We ran DFT (r2SCAN) on Sc6Ge2SbS3 in C2/m and found that its second-order elastic constant C$_{46}$ is -11.6 GPa.

We ran DFT (r2SCAN) on Ga$_{2}$PdSr$_{8}$ in C2/m, monoclinic and found that its volume is 37 Å³ per atom.

When Sn$_{3}$Cu$_{2}$ in P6$_{3}$/mmc, hexagonal is calculated with DFT (r2SCAN), the electric field gradient (EFG) V$_{zz}$ at copper nuclei is -1.27 ×10²¹ V/m², the η$_{Q}$(Cu) is 0.00, the Cu quadrupolar coupling magnitude is 6.74 MHz and the Cu NQR frequency ν$_{NQR}$ (highest line) is 3.37 MHz.

We ran DFT (r2SCAN) on In$_{4}$Pd$_{2}$LaCa in Amm2, orthorhombic and found that its imaginary dielectric function ε$_{2}$ (interband only) at 0.5 eV is 69, its imaginary dielectric function ε$_{2}$ (interband only) at 0.75 eV is 45, its imaginary dielectric function ε$_{2}$ (interband only) at 1 eV is 28, its imaginary dielectric function ε$_{2}$ (interband only) at 1.25 eV is 24, its imaginary dielectric function ε$_{2}$ (interband only) at 1.5 eV is 23 and its imaginary dielectric function ε$_{2}$ (interband only) at 2 eV is 19.

When AlCa$_{6}$N$_{5}$ in P6$_{3}$/mcm, hexagonal is calculated with DFT (r2SCAN), the electric field gradient (EFG) V$_{zz}$ at calcium nuclei is 2.86 ×10²¹ V/m², the η$_{Q}$(Ca) is 0.46, the Ca quadrupolar coupling magnitude is 2.82 MHz, the Ca NQR frequency ν$_{NQR}$ (highest line) is 0.590 MHz, the electric field gradient (EFG) V$_{zz}$ at aluminum nuclei is 8.01 ×10²¹ V/m² and the η$_{Q}$(Al) is 0.00.

When GaPt$_{6}$La$_{2}$B in I4mm, tetragonal is calculated with DFT (r2SCAN), the Fermi-level DOS including spin-orbit effects is 0.16 per eV per atom.

We ran DFT (r2SCAN) on Rh$_{3}$Co$_{2}$ in C2/m, monoclinic and found that its mean atoms-in-molecules (AIM) basin volume for Co is 10.4 Å3 and its mean atoms-in-molecules (AIM) basin volume for Rh is 14.5 Å3.

We ran DFT (r2SCAN) on Ga$_{3}$IrSc$_{2}$ in P6$_{3}$/mmc, hexagonal and found that its reflectance dip wavelength is 420 nm and its reflectance at the dip is 44 %.

When Ni$_{3}$Co$_{8}$ in C2/m, monoclinic is calculated with DFT (r2SCAN), the volume is 11 Å³ per atom.

We ran DFT (r2SCAN) on RhMo$_{2}$V$_{5}$ in I4/mmm, tetragonal and found that its second-order elastic constant C$_{11}$ is 429 GPa, its second-order elastic constant C$_{12}$ is 131 GPa, its second-order elastic constant C$_{13}$ is 142 GPa, its second-order elastic constant C$_{33}$ is 419 GPa, its second-order elastic constant C$_{44}$ is 72.0 GPa and its second-order elastic constant C$_{66}$ is 72.4 GPa.

We ran r²SCAN+U on Bi2NiRhO6 in P21/c and found that its net spin moment is 0.1 μB/atom.

We ran r²SCAN+rVV10 on SrYAgTe2S in Cmcm and found that its hole mass along the a-axis is 0.35 m0, its effective hole mass parallel to b is 0.55 m0 and its c-axis hole mass m$_{h}$,c is 1.8 m0.

When Al$_{5}$Ag$_{3}$ in Amm2, orthorhombic is calculated with DFT (r2SCAN), the imaginary dielectric function ε$_{2}$ (interband only) at 3 eV is 11 and the imaginary dielectric function ε$_{2}$ (interband only) at 5 eV is 2.7.

We ran DFT (r2SCAN) on PaCeS$_{4}$ in I4$_{1}$/amd, tetragonal and found that its E_above_hull is 0.0 meV per atom, its energy of cohesion is 5.77 eV/atom and its crystallographic density D$_{x}$ is 5.84 g/cm^3.

When MgCo$_{2}$P$_{2}$O$_{8}$ in C2/c, monoclinic is calculated with r²SCAN+U, the absolute difference between majority- and minority-spin VBM energies is 0.25 eV and the energy separation between the spin-up and spin-down conduction band minima is 1.02 eV.

When TcY$_{6}$O$_{12}$ in R$\bar{3}$, rhombohedral is calculated with DFT (r2SCAN), the mean atoms-in-molecules (AIM) basin volume for Y is 12.4 Å3, the mean atoms-in-molecules (AIM) basin volume for Tc is 9.2 Å3 and the mean atoms-in-molecules (AIM) basin volume for O is 14.3 Å3.

We ran r²SCAN+rVV10 on SCl$_{2}$ in P2$_{1}$2$_{1}$2$_{1}$, orthorhombic and found that its electron DOS mass m$_{de}$ is 3.2 m0, its effective DOS N$_{c}$ (T = 300 K) is 1.4e+20 per cm³, its ΔE to next CB is 0.00 eV, its effective hole mass is 17 m0, its valence-band density-of-states effective mass is 17 m0 and its VB effective density of states at 300 K is 1.8e+21 per cm³.

We ran r²SCAN+rVV10 on PuBa$_{3}$Se$_{7}$ in Imm2, orthorhombic and found that its Pu spin moment magnitude (with SOC) is 4.02 μB and its total spin magnetization with SOC is 3.86 μB per formula unit.

We ran r²SCAN shifted to the HSE06 gap on GdSrF$_{5}$ in C2/c, monoclinic and found that its index of refraction at 40° to the a-axis for a wavelength of 589 nm is 1.51, its n (E ∥ b, λ = 589 nm) is 1.53 and its refractive index at 43° from [001] at a wavelength of 589 nm is 1.53.

We ran DFT (r2SCAN) on GaNiS$_{2}$ in I2$_{1}$2$_{1}$2$_{1}$, orthorhombic and found that its shortest Ni–S distance is 2.21 Å and its shortest Ga–S distance is 2.29 Å.

We ran DFT (r2SCAN) on GaPtNiTi in I$\bar{4}$m2, tetragonal and found that its shear modulus G is 71.8 GPa, its Young's modulus is 191 GPa, its Poisson's ratio (μ) is 0.33, its crystallographic density D$_{x}$ is 11.1 g/cm^3, its bulk modulus B is 192 GPa and its elastic anisotropy (universal index) is 0.48.

When Mn$_{3}$SiC in Cmcm, orthorhombic is calculated with DFT (r2SCAN), the absorptive part ε$_{2}$ of the interband dielectric function averaged from 800 to 2500 nm is 32.

When RbLaPd2H6 in C2/c is calculated with DFT (r2SCAN), the m$_{h}$* (⊥ bc plane) is 0.96 m0, the c-axis hole mass m$_{h}$,c is 3.3 m0 and the effective hole mass parallel to b is 4.3 m0.

We ran DFT (r2SCAN) on RuBaSi in P4/nmm, tetragonal and found that its second-order elastic constant C$_{11}$ is 112 GPa, its second-order elastic constant C$_{12}$ is 25.4 GPa, its second-order elastic constant C$_{13}$ is 5.9 GPa, its second-order elastic constant C$_{33}$ is 17.3 GPa, its second-order elastic constant C$_{44}$ is 4.2 GPa and its second-order elastic constant C$_{66}$ is 54.4 GPa.